First-principles data

Formula, Space group, Case, Functional, Remark, Result
H2 adsorbed on the (0001) face of ruthenium with an existing adlayer of 2.5 acac/nm², -, "1.59 nm² cell, acac: acetylacetonate", rev-vdW-DF2, this method missed its lab check on clean surfaces; it may split as it lands; the clean surface's cell may differ in width, ΔΔE_ads vs. clean surface (positive = weaker binding) 0.04 eV
reaction Ir(acac)3* → Ir(CH3C(O)CHC(CH2)O)(acac)2* + H* on Al/Ir-terminated IrAl(110), -, acac: acetylacetonate, r2SCAN+rVV10//rev-vdW-DF2, the same calculation in rev-vdW-DF2 missed its lab check, activation energy (Ea) relative to the adsorbed reactant state 0.37 eV; transition-state energy referenced to the vapor-phase reactant -1.19 eV
AlCl3 adsorbed on monolayer MoSe2 (freestanding), -, "coverage 0.66 × 10¹⁴ cm⁻², molecular state", r2SCAN+rVV10, -, surface deformation energy 0.02 eV; molecular deformation energy on adsorption 0.28 eV; interaction energy of the deformed adsorbate and surface -1.08 eV; nonlocal dispersion component of E_ads -0.35 eV; adsorption-induced change in zero-point energy 0.02 eV; top harmonic vibrational wavenumber of the adsorbate 568 cm⁻¹
monoclinic HfO2, -, "C substituting for O neighboring Si substituting for Hf, q = +3, 3-coordinate O site, point group C1", DFT (r2SCAN), -, smallest bond length r(C–O) at the defect centre 1.335 Å; mean Si–O distance (defect Si to 2 O neighbours) 1.735 Å; total spin magnetic moment 1 Bohr magnetons
the gas-phase reaction SiI4 → SiI3 + I, -, -, a collision-limit estimate on PBE0-D3(BJ), not checked against measurements, log10 of the upper limit to the high-pressure-limit rate constant (s⁻¹) at 200 °C -11.2; log10 of the upper limit to the high-pressure-limit rate constant (s⁻¹) at 300 °C -6.1; log10 of the upper limit to the high-pressure-limit rate constant (s⁻¹) at 400 °C -2.6
a-Si3N4 with 4.3×10¹⁴ cm⁻² NH2 and 4.3×10¹⁴ cm⁻² NH versus a-SiO2 with 4.1×10¹⁴ cm⁻² OH, -, "initial uptake of bis(2,4-dimethylpentadienyl)ruthenium with no inhibitor, under 10 Pa of precursor", transition-state theory on optB88-vdW//r2SCAN+rVV10 (no better than guessing on published processes), "r2SCAN+rVV10 missed its lab check on sticking probabilities; first steps on ideal surfaces, not a film's selectivity; one patch of a glass that a learned potential made; the slab has a lower form; this approach missed its lab check on selectivity; uptake on SiO2 is rough", "lg of the rate of uptake on Si3N4 divided by the rate of uptake on SiO2, T = 250 °C -3.5; lg of the rate of uptake on Si3N4 divided by the rate of uptake on SiO2, T = 350 °C -2.5"
gas-phase dissociative electron attachment e⁻ + nPrCOOH → CH2C(O)OH⁻ + C2H5, -, parent molecule: butyric acid, CCSD(T)//ωB97X-D3(BJ), not checked against measurements, 0 K thermochemical threshold energy 1.88 eV
amorphous In-Ga-Zn-O (In:Ga:Zn = 3:1:2), -, "O atom (bonded to 2 In and 2 Zn; 3.33 Å from the defect) at an O vacancy holding one H (charge +1; as H on metal; the missing O was bonded to 3 In and 1 Zn; nearest metals Zn at 2.0 Å, In at 2.2 Å, In at 2.5 Å, In at 2.5 Å and In at 3.6 Å)", HSE06 on r2SCAN geometries, such values missed their lab check; a learned potential made the glass, ¹⁷O quadrupole coupling C_Q (eQV_zz/h) -2.53 MHz
the reaction SiFI* → SiF* + I* on Si-terminated NiSi2(111), -, -, harmonic transition-state theory on rev-vdW-DF2, "this method missed its lab check on barriers; no saddle, as the path falls straight to the products", "log10 of the forward rate constant in s⁻¹ at 200 °C 12.7; log10 of the forward rate constant in s⁻¹ at 300 °C 12.6; log10 of the forward rate constant in s⁻¹ at 400 °C 12.6; log10(k_rev/s⁻¹) at 300 °C, per site at unit coverages 11.1"
polar orthorhombic (Pca21) ZrO2 with Sr on 3.12% of the cation sites and Ta on 6.25% of the cation sites, -, "stress-free, Zr29Ta2SrO64 SQS supercell, one configuration", DFT (PBEsol), not checked against measurements, mean electronic dielectric constant 5.53
polar orthorhombic Pca2₁ ZrO2 with an O vacancy at the 180° domain wall on (100), -, "with the tetragonal pattern reversed and the polar layers in register, charge +2, defect at (0.25, 0.25, 0.25) of the non-polar parent's cell, 4-fold O site, one defect per 51 Å² of wall, wall moving with oxygen crossing the cation plane", LDA on r2SCAN+rVV10 geometries, "not checked against measurements; the wall slides freely from some places; uncorrected for its images' field, which can attract the wall", "highest overall energy barrier for domain-wall motion past the defect in the easier direction 0.374 eV; overall activation energy for the domain wall to cross the defect, harder direction 0.380 eV"
"Pca2₁ ZrO2 with 6.25% Al on cation sites, compensated by vacancies on 1.56% of O sites", -, "biaxially strained (0%) (111) film, one Zr30Al2O63 special quasi-random supercell, monodomain state, direction 1 the long axis and direction 3 the polar axis, with P measured from fluorite", DFT-LDA, not checked against measurements; functionals disagree widely, "clamped-film piezoelectric coefficient d33,f along the film normal -3.94 pm/V"
gas-phase dissociative ionization e⁻ + TiF4(OMe2) → TiF4⁺ + Me2O + 2 e⁻, -, -, PBE0-D3(BJ)//ωB97X-D3(BJ), not checked against measurements, 0 K thermochemical threshold energy 14.87 eV
4H-SiC, P63mc, "P on Si's site next to interstitial C, 4H polytype, charge 0, spin 1/2, on the hexagonal site of Si, about Cs symmetry, nucleus: Si with 5 C at 1.86 to 2.21 Å, 2.21 Å from the atom with the most spin, mean of 2 alike", DD-PBE0 on HSE06 geometries, the isotropic part lacks core polarization, isotropic part of the ²⁹Si hyperfine tensor -47.5 MHz; anisotropic part b of the silicon-29 hyperfine interaction (where A∥ = a + 2b) -2.99 MHz
In-Ga-O in the amorphous phase (In:Ga at. ratio 2:1), -, "In atom (bonded to 5 O and 1 H; to 6 O without the defect; 1.94 Å from the defect) at an O vacancy holding one H (charge +1; as H on metal; the missing O was bonded to 3 In and 1 Ga; nearest metals In at 2.1 Å, Ga at 2.1 Å, In at 2.4 Å, In at 2.6 Å and In at 3.3 Å)", DFT (r2SCAN), "such values missed their lab check, which had only other elements; a learned potential made the glass", ¹¹⁵In C_Q -232 MHz; quadrupolar asymmetry parameter ηQ 0.79
"loss of one H atom from adsorbed HCHO to the surface, forming HCO* and H*, on Si-terminated TaSi2(10-12)", -, -, RPBE//rev-vdW-DF2, not checked against measurements; the surface itself rearranges, "reaction energy E_rxn, non-interacting separate adsorbates 0.48 eV"
Ta, Im-3m, off-center Cl on Ta's site, r2SCAN + defect scattering theory, -, residual resistivity per atomic percent in the dilute limit 7.27 μΩ cm per at.%
Mo(110) (clean surface), -, "reaction NMe3 → C3H8N* + H* (by C-H scission; NMe3 = trimethylamine), 1.12 nm² of surface per supercell", r2SCAN+rVV10, -, net Bader charge of the reacting C atom at the TS 0.08 e; net Bader charge of the reacting H atom at the TS -0.15 e
gaseous Co(allyl)(CO), -, name: (allyl)(carbonyl)cobalt, CCSD(T)//ωB97X-D3(BJ), not checked against measurements, vertical ionisation energy (VIE) 7.08 eV; adiabatic ionisation energy 6.85 eV
Rb3Cu8S6, C2/m, "r2SCAN structure, axes b < c < a", LAK + Boltzmann transport with a constant relaxation time, the same calculation in r2SCAN missed its lab check on Hall coefficients for a constant mean free path; so anisotropic that a polycrystal's value can lie far from the mean, orientationally averaged weak-field ordinary Hall coefficient at 295 K -7.83 ×10⁻¹⁰ m³/C
monomeric trimethylaluminum on bare TiN(100), -, "coverage 0.86 × 10¹⁴ cm⁻², molecular state", rev-vdW-DF2, -, shortest adsorbate–surface Al–N distance 1.96 Å
N on O's site in amorphous In-Ga-Zn oxide (In:Ga:Zn = 2:3:1), -, "at an O site originally bonded to Ga at 1.86 Å, Zn at 2.05 Å, In at 2.10 Å, In at 2.30 Å, Fermi level at the conduction band minimum, against ½N2 and ½O2", DD-PBE0, "a learned potential made the glass; not checked against measurements, and a related check on crystals missed; a single hole may be bound too weakly; one site in one model", formation energy of the defect in the 0 charge state 5.08 eV
polar orthorhombic (Pca21) ZrO2 with uncompensated vacancies on 1.56% of the O sites, -, "(001) film at 0% biaxial strain, Zr32O63 cell, single domain, axis 1 the long one and 3 along the polarization as counted from fluorite", DFT (PBEsol), not checked against measurements, elastic tensor component C44 81 GPa; elastic tensor component C55 85 GPa; elastic tensor component C66 121 GPa
manganese-doped wurtzite ZnO (8.33% of cation sites), -, "0 GPa, Zn44Mn4O48 quasirandom supercell, single configuration, one polar domain", hybrid DFT (HSE06), the same calculation in r2SCAN+rVV10 missed its lab check, "piezoelectric strain coefficient d33 10.6 pm/V; piezoelectric strain coefficient d31 -5.1 pm/V; piezoelectric strain coefficient d15 -10.5 pm/V; d33,f of a substrate-clamped film along the c axis 5.51 pm/V"
gas-phase dissociative electron attachment e⁻ + IrCp(thf) → Ir(thf)⁻ (as loosely held pieces) + Cp, -, thf: tetrahydrofuran, ωB97M-V//ωB97X-D3(BJ), not checked against measurements; a ground state's spin is unsure, 0 K thermochemical threshold energy 2.34 eV
reaction of Rh(CH2CHCH2)(CO)2 with HI to form RhI(CO)2 and CH3CHCH2 in the gas phase, -, -, ωB97X-D3(BJ), -, r_Rh–I (new bond in product 1) 2.53 Å; MBO(Rh–I) for the new bond in the first product 0.92; Hirshfeld partial charge on the Rh atom of the first product 0.21 e; r(H–C) for the bond formed in the second product 1.10 Å; Mayer bond order of the new H-C bond in the second product 0.96
reaction Mo(N(CH3)2)4(NH2)* → Mo(HN(CH3)2)(N(CH3)2)3(NH)* on Mo/N-terminated β-Mo2N(001), -, -, rev-vdW-DF2, -, "nitrogen-hydrogen distance in the activated complex (bond being broken) 1.28 Å; N–H distance in the transition state, forming bond 1.38 Å; absolute value of the transition-state imaginary frequency, frozen slab 1437 cm⁻¹; net Bader charge of the adsorbate at the transition state -1.20 e; change in forward activation energy on including zero-point energy -0.13 eV"
the reaction NH3* + O* → NH2* + OH* on Si-terminated hexagonal MoSi2(10-11), -, -, harmonic transition-state theory on r2SCAN+rVV10//rev-vdW-DF2, the same calculation in rev-vdW-DF2 missed its lab check on barriers, "log10(k_rev/s⁻¹) at 300 °C, per site at unit coverages 8.6"
substitutional Cl at the O site in a-InGaZnO with In:Ga:Zn = 1:3:2, -, "EF = CBM, chemical-potential references ½Cl2, ½O2", DD-PBE0, "a learned potential made the glass; not checked against measurements; some of its traps are shallow in r2SCAN, and may ionise in a larger cell", SD of E_form over sites (charge state -1) 0.55 eV
the gas-phase dissociative ionization e⁻ + Ru(C2H4) → Ru⁺ + C2H4 + 2 e⁻, -, -, ωB97M-V//ωB97X-D3(BJ), not checked against measurements; an atom's spin-orbit lowering may be too small, 0 K thermochemical threshold energy 8.43 eV
isolated neutral Al–Ar diatomic system, -, "lowest electronic state found, unrestricted calculation", scalar-relativistic r2SCAN, -, S² expectation value at an internuclear distance of 0.125 Å 0.75; S² expectation value at an internuclear distance of 0.15 Å 0.75; S² expectation value at an internuclear distance of 0.2 Å 0.75; S² expectation value at an internuclear distance of 0.25 Å 0.75; S² expectation value at an internuclear distance of 0.3 Å 0.75; S² expectation value at an internuclear distance of 0.35 Å 0.75
gaseous SnCl2I2, -, name: dichlorodiiodotin, ωB97M-V//ωB97X-D3(BJ), "not checked against measurements; probably a little low, as the bonds to iodine come out too short", vertical electron affinity EA_v 1.55 eV; vertical detachment energy (VDE) of the anion 3.42 eV